PBEsol gives Al₂GaN₄Sc (P4̄2m) (+3.6% equibiaxial strain in (001)) a C33 of 176.1 GPa, a C44 of 116.3 GPa, a strain-induced change in total energy of 15.86 meV/atom, a ⟨σ_∥⟩ (tension positive) of 5.769 GPa, a Poisson's ratio (Voigt–Reuss–Hill average) of 0.309 and a speed of sound (longitudinal, polycrystalline) of 8.106 km s⁻¹. PBEsol gives BiS₂Tl (R3̄m) a C33 of 63.36 GPa, a C44 of 32.01 GPa, a Poisson's ratio (Voigt–Reuss–Hill average) of 0.279, a speed of sound (longitudinal, polycrystalline) of 3.259 km s⁻¹, an isotropic aggregate V_S of 1.806 km s⁻¹ and a Θ_D (elastic) of 201.9 K.